formula  case  functional  remark  monolayer thickness (top atom of the uncoated surface to top atom of the molecules, excluding H) [Å]
bare β-Ga2O3(010)  ordered monolayer of the phosphonic acid C18H39O3P (R-PO(OH)2 → RPO3H* + H*, R = octadecyl, H* on a surface anion), 4.37 molecules per nm², 3 per cell  rev-vdW-DF2  this kind of calculation missed its lab check; protons moved, so the layer isn't quite the equation's product  21.1
bare (110) surface of RuAl  ordered monolayer of the phosphonic acid C6H7O3P (R-PO(OH)2 → RPO3* + H2, R = phenyl), packing density 3.19 molecules/nm², 2 per supercell  rev-vdW-DF2  this kind of calculation missed its lab check; r2SCAN+rVV10's magnetism here may be an artefact; the molecules pull a cation off the surface, and may etch it  6.7
bare Ag(111)  ordered monolayer of the phosphonic acid C6H6F9O3P (R-PO(OH)2 → RPO3H* + ½ H2, R = 1H,1H,2H,2H-perfluorohexyl), 2.32 molecules per nm², 1 per cell  rev-vdW-DF2  this kind of calculation missed its lab check  7.9
hydroxylated m-ZrO2(-111), 4.5 bridging OH groups per nm²  ordered monolayer of the aminosilane C8H21NSi (O-H* + R-SiMe2(NMe2) → O-SiMe2R* + HNMe2, R = butyl), packing density 2.25 molecules/nm², 1 per supercell  rev-vdW-DF2  this kind of calculation missed its lab check; includes a rearrangement of the surface  4.0
bare (10-10) surface of AlN  ordered monolayer of the amine C18H39N (R-NH2 → RNH2*, R = octadecyl), packing density 4.32 molecules/nm², 2 per supercell  rev-vdW-DF2  this kind of calculation missed its lab check; protons moved, so the layer isn't quite the equation's product  18.6
bare (10-10) surface of GaN  ordered monolayer of the amine C6H7N (R-NH2 → RNH2*, R = phenyl), packing density 3.04 molecules/nm², 1 per supercell  rev-vdW-DF2  this kind of calculation missed its lab check; protons moved, so the layer isn't quite the equation's product  4.2
clean monoclinic HfO2(001)  ordered monolayer of the alcohol C10H5F17O (R-OH → RO* + H*, R = 1H,1H,2H,2H-perfluorodecyl, H* on a surface anion), packing density 3.79 molecules/nm², 1 per supercell  rev-vdW-DF2  this kind of calculation missed its lab check  13.4
pristine (111) facet of Ni  ordered monolayer of the carboxylic acid C13H26O2 (R-COOH → RCOO* + ½ H2, R = dodecyl), packing density 3.85 molecules/nm², 1 per supercell  rev-vdW-DF2  this kind of calculation missed its lab check  13.0